Formula & Space group & Method & Heat of formation [eV atom⁻¹] \\
\hline
Y$_3$AgAl$_3$Si$_2$ & P$\bar{6}$2m, no. 189 & r²SCAN & -0.65 \\